DFT results

a parallel MoSi2N4 bilayer sliding from AbBcBbA BcCaCcB to AbBcBbA CaAbAaC stacking (-2% in-plane biaxial strain, sites labeled bottom to top, uppercase for anions and lowercase for cations) was studied in optB86b-vdW (remark: the same calculation in r2SCAN+rVV10 missed its lab check), where its shear soliton width (Frenkel-Kontorova model) equals 7.88 nm.